{"compound": "AlC3N5", "space_group": "Pmmn", "method": "r2SCAN+rVV10", "theoretical least direct gap [eV]": 2.36}